First-principles data

amorphous oxide of In and Zn in the atomic ratio 1:3, Zn atom (bonded to 4 O; 3.99 Å from the defect) at an O vacancy holding one H (charge -1; as H on metal; the missing O was bonded to 1 In and 3 Zn; nearest metals Zn at 1.5 Å, Zn at 2.0 Å, Zn at 2.1 Å, In at 2.1 Å and In at 3.5 Å) | LAK on r²SCAN geometries (remark: such values missed their lab check; a learned potential made the glass; it may ionize in a larger cell; metals trap two of the electrons, and in HSE06 such forms are almost never as stable as charge +1; the sign means little, as η is near 1) | C_Q (e²qQ/h) of ⁶⁷Zn: 12.3 MHz
F-substituted GaN(0001) (8.6 NH$_2$ replaced per nm², top Ga initially 75% NH$_2$-capped and 25% NH$_3$-capped), reaction NH2(surface) + HF(g) → F(surface) + NH3(g), simulation cell with a 1.05 nm² cross-section parallel to the surface | HSE06//r²SCAN+rVV10 (remark: not checked against measurements; the polar slab has an unscreened field) | coverage-averaged reaction energy, 0 → this coverage: -0.90 eV | mean energy change of the reaction on going from 5.7 nm⁻² to this coverage: -0.55 eV
Cu2O(100) with 5.6 bridging OH per nm² (a model of copper's native oxide), reaction O-H* + Ru(tmm)(CO)3 → O-Ru(CO)3(tmm·H)* (Ru(tmm)(CO)3 = tricarbonyl(trimethylenemethane)ruthenium) at a full inhibitor layer of aniline (bound by aniline + OH* → C6H6N* + H2O; 4.2 per nm²), less one molecule per cell,, 1.43 nm² cell, gas at 10 Pa | transition-state theory on optB88-vdW//r²SCAN+rVV10 (remark: not checked against measurements; from a constrained structure, not a true saddle; with estimated vibrations) | log10 of the surface reaction rate constant relative to the adsorbed state, k in s⁻¹, T = 250 °C: -5.4
layered hexagonal (held flat) AlN with In on 8.33% of the cation sites, clamped to the wurtzite phase's (0001) plane at -3% biaxial strain, one quasi-random Al44In4N48 cell | LDA (remark: not checked against measurements) | film energy relative to the wurtzite-type film: 720.3 meV per formula unit
solution-phase reaction HCl + Si(OH)$_4$ → H$_2$O + SiCl(OH)$_3$ (solvent: water), 1 M undissociated species in pure water, implicit solvent only | r²SCAN-D4/SMD//B3LYP-D4 (remark: checked against only a few measurements) | G(products) − G(reactants) at 25 °C: 9.4 kJ/mol
Ti$_3$SiC$_2$ (titanium silicon carbide) (P6$_3$/mmc, #194), Co diffusion by exchange with a vacancy, on the Si sublattice, in a pair with one Si vacancy | r2SCAN (remark: this method missed its lab check; a lower path may be missing; diffusion in real samples may be far faster) | equilibrium-vacancy diffusion activation energy with μ_Si set to bulk Si: 2.72 eV
gaseous CuCp(PH3), name: (cyclopentadienyl)(phosphine)copper | ωB97M-V without VV10//ωB97X-D3(BJ) | μ: 4.02 D
bare rutile TiO2(110), ordered monolayer of the thiol C18H38S (R-SH → RS* + H*, R = octadecyl, H* on a surface anion), molecular coverage 2.61 nm⁻², 1 per periodic cell | BEEF-vdW on rev-vdW-DF2 geometries (remark: this kind of calculation missed its lab check; sensitive to the slab's thickness; such changes were mostly too negative) | work function change upon coating (vacuum level shift, no band bending): -0.66 eV